First-principles data

compound & symmetry & system & method & remark & defect formation enthalpy ΔHf [eV] \\
\hline
ordered Sr0.25Ca0.75Zn2 & Cm & neutral nitrogen interstitial (N_i), relative to the pure elements, supercell of 36 atoms & MACE-MPA-0 (machine-learned potential) & - & -0.17 \\
GeIrP & Pmn21 & neutral antisite germanium on the iridium sublattice (Ge_Ir), relative to the pure elements, supercell of 24 atoms & DFT (r2SCAN) & - & 3.92 \\
Ni5SiTi & P4/mmm & neutral antisite silicon on the titanium sublattice (Si_Ti), relative to the pure elements, supercell of 28 atoms & DFT (PBEsol) & - & -0.04 \\
ordered Hf0.5Ti0.5S2 & P21/m & neutral vacant sulfur site (Vac_S) (next to 2 Hf and 1 Ti), relative to the pure elements, supercell of 36 atoms & rVV10 & - & 2.66 \\
W2Mo7Pt3 & Pm & neutral Mo vacancy (site 3 of 4), 24-atom cell, from the pure elements & DFT (r2SCAN) & doubtful: it includes the strain energy of another functional's geometry & 2.23 \\
PdSSn & Pca21 & neutral antisite sulfur on the palladium sublattice (S_Pd), relative to the pure elements, supercell of 24 atoms & MS0 & doubtful: it includes the strain energy of another functional's geometry & 1.35 \\
Zr3InCN & P-3m1 & neutral Zr-on-In antisite, 36-atom cell, from the pure elements & PET-OMAD-S (machine-learned potential) & - & 1.36 \\
Br6Pb2Sn & R-3m & neutral vacant tin site (Vac_Sn), relative to the pure elements, supercell of 36 atoms & DFT-LDA & - & 2.09 \\
HfPd5Zn & P4/mmm & neutral antisite zinc on the hafnium sublattice (Zn_Hf), relative to the pure elements, supercell of 28 atoms & vdW-DF2 & doubtful: it includes the strain energy of another functional's geometry & 1.80 \\
ordered TaWS0.5Se3.5 & Pm & neutral copper interstitial (Cu_i), relative to the pure elements, supercell of 24 atoms & r2SCAN+rVV10 & - & -0.17 \\
Al3Ga2SnSr5 & P-6m2 & neutral antisite gallium on the aluminum sublattice (Ga_Al), relative to the pure elements, supercell of 33 atoms & PET-MAD-S 1.6 (machine-learned potential) & - & -0.24 \\
Ag3Ba2In6 & P31m & neutral antisite indium on the barium sublattice (In_Ba), relative to the pure elements, supercell of 33 atoms & BEEF-vdW & doubtful: it includes the strain energy of another functional's geometry & 1.96 \\
GaAl5As4Sb2 & P2 & neutral As vacancy (site 1 of 3), 24-atom cell, from the pure elements & hybrid DFT (HSE06) & doubtful: it includes the strain energy of another functional's geometry & 4.13 \\
Al4CuIrNi2 & Pmm2 & neutral antisite copper on the iridium sublattice (Cu_Ir) (next to 8 Al, 3 Cu and 3 Ir), relative to the pure elements, supercell of 32 atoms & PET-OMat-S (machine-learned potential) & - & 1.32 \\
ordered MoSe1.25Te0.75 & Pm & neutral vacant tellurium site (Vac_Te) (site 2 of 3), relative to the pure elements, supercell of 24 atoms & hybrid DFT (HSE06) & doubtful: it includes the strain energy of another functional's geometry & 2.57 \\
Sc8C3NS3 & R-3m & neutral C-on-S antisite, 30-atom cell, from the pure elements & DFT-LDA & doubtful: it includes the strain energy of another functional's geometry & 4.88 \\
CdHg3S2Te2 & Amm2 & neutral Te vacancy (next to 4 Hg), 32-atom cell, from the pure elements & hybrid DFT (HSE06) & doubtful: it includes the strain energy of another functional's geometry & 1.54 \\
AuMg3Pt2 & P4/mmm & neutral vacant gold site (Vac_Au), relative to the pure elements, supercell of 54 atoms & hybrid DFT (HSE06) & doubtful: it includes the strain energy of another functional's geometry & 0.99 \\
CInZr3 & C2/m & neutral vacant zirconium site (Vac_Zr) (15-fold site), relative to the pure elements, supercell of 30 atoms & DFT (r2SCAN) & - & 4.52 \\
NiPd2Zn & Fm-3m & neutral vacant zinc site (Vac_Zn), relative to the pure elements, supercell of 32 atoms & r2SCAN+rVV10 & doubtful: the run may have ended in a false, metastable or unconverged electronic or spin state & 2.25 \\
Cd3SeTe5Zn3 & P3m1 & neutral vacant tellurium site (Vac_Te) (site 4 of 5), relative to the pure elements, supercell of 36 atoms & PET-OMat-S+D3(BJ) (machine-learned potential) & - & 2.01 \\
Hf6PtAl2 & P-62m & neutral H interstitial, 27-atom cell, from the pure elements & PET-OMat-S (machine-learned potential) & - & -0.65 \\
NiSiO3 (nickel metasilicate) & C2/c & neutral vacant nickel site (Vac_Ni) (4-fold site), relative to the pure elements, supercell of 40 atoms & SOGGA11 & doubtful: it includes the strain energy of another functional's geometry & 1.21 \\
SbTeY2 & R-3m & neutral oxygen interstitial (O_i), relative to the pure elements, supercell of 28 atoms & LAK & doubtful: it includes the strain energy of another functional's geometry & -3.97 \\
ordered K0.5Na0.5SnCl3 & R3 & neutral antisite sodium on the tin sublattice (Na_Sn) (3-fold site), relative to the pure elements, supercell of 30 atoms & DFT (r2SCAN) & doubtful: it includes the strain energy of another functional's geometry & -1.52 \\
As2CuNiSr2 & P-6m2 & neutral antisite copper on the arsenic sublattice (Cu_As) (next to 3 Ni), relative to the pure elements, supercell of 24 atoms & BEEF-vdW & doubtful & 2.60 \\
MgCdZn2Se4 & P3m1 & neutral Cd-on-Mg antisite, 32-atom cell, from the pure elements & PET-MAD-S 1.6 (machine-learned potential) & - & 1.46 \\
PtNiCu2Al6 & P3m1 & neutral Cu vacancy (next to 8 Al and 3 Pt), 30-atom cell, from the pure elements & DFT-LDA & doubtful: it includes the strain energy of another functional's geometry & 0.82 \\
Mo4S4Se3Te & Cm & neutral Te-on-Mo antisite (site 1 of 4), 24-atom cell, from the pure elements & DFT-LDA & doubtful: it includes the strain energy of another functional's geometry & 5.66 \\
ordered In1.5Ga0.5NAs & Cm & neutral hydrogen interstitial (H_i), relative to the pure elements, supercell of 48 atoms & N12 & doubtful: it includes the strain energy of another functional's geometry & -0.14 \\
Pb3SnSe3Te & Amm2 & neutral Se vacancy (next to 4 Pb and 2 Sn), 32-atom cell, from the pure elements & mBEEF & doubtful: it includes the strain energy of another functional's geometry & 2.31 \\
Au2Cu3Zn3 & Pmmm & neutral vacant gold site (Vac_Au), relative to the pure elements, supercell of 32 atoms & r2SCAN+SOC & doubtful: it includes the strain energy of another functional's geometry & 1.24 \\